Simulation summary

Task: estimate the r²SCAN result for TiSiTe3 [No. 2].
Answer: ρ 5.06 g cm⁻³, decomposition energy (negative if stable) 31 meV per atom and cohesive energy (E_coh) 3.74 eV atom⁻¹

Task: estimate the r2SCAN+rVV10 result for In2GeSe5 [Pc].
Answer: ρ 5.11 g cm⁻³, decomposition energy (negative if stable) 10 meV per atom and cohesive energy (E_coh) 3.38 eV atom⁻¹

Task: estimate the r²SCAN result for Ni2Ge [P63/mmc].
Answer: ρ 9.14 g cm⁻³, cohesive energy (E_coh) 4.62 eV atom⁻¹ and total density of states (TDOS) at EF 0.602 per eV per atom

Task: estimate the r2SCAN+U+rVV10 result for WOCl4 [No. 79].
Answer: ρ 4.08 g cm⁻³ and decomposition energy (negative if stable) -35 meV per atom
Experimentally, it has a density of 3.971 g/cm³ (tetragonal, X-ray density).

Q: What does r2SCAN+rVV10 give for Rb2CuPd2S4 [No. 63]?
A: The ρ is 4.47 g cm⁻³, the decomposition energy (negative if stable) is 36 meV per atom and the cohesive energy (E_coh) is 3.78 eV atom⁻¹.

Task: estimate the vdW-DF3-opt2 result for Sb3Te2S [P-3m1].
Answer: ρ 6.03 g cm⁻³, decomposition energy (negative if stable) 7 meV per atom and total density of states (TDOS) at EF 0.02 per eV per atom

Q: What does r2SCAN+U give for NiCr2ZrO6 [No. 7]?
A: The ρ is 5.75 g cm⁻³ and the decomposition energy (negative if stable) is 48 meV per atom.

Q: What does r²SCAN give for Mn13Si2 [No. 65]?
A: The ρ is 6.47 g cm⁻³, the cohesive energy (E_coh) is 3.47 eV atom⁻¹ and the total density of states (TDOS) at EF is 0.604 per eV per atom.

Task: estimate the r²SCAN result for Fe4ZrO8 [No. 5].
Answer: ρ 5.02 g cm⁻³, decomposition energy (negative if stable) 194 meV per atom and cohesive energy (E_coh) 5.59 eV atom⁻¹

Q: What does r²SCAN give for LiNiN [No. 26]?
A: The ρ is 3.46 g cm⁻³, the decomposition energy (negative if stable) is 188 meV per atom and the cohesive energy (E_coh) is 3.79 eV atom⁻¹.

Task: estimate the r2SCAN+rVV10 result for Li3MnBiTe [No. 166].
Answer: ρ 4.86 g cm⁻³, decomposition energy (negative if stable) 69 meV per atom and cohesive energy (E_coh) 2.92 eV atom⁻¹

Q: What does r²SCAN give for CaMgCu4 [F-43m]?
A: The ρ is 5.70 g cm⁻³, the decomposition energy (negative if stable) is 0 meV per atom, the cohesive energy (E_coh) is 3.35 eV atom⁻¹ and the total density of states (TDOS) at EF is 0.55 per eV per atom.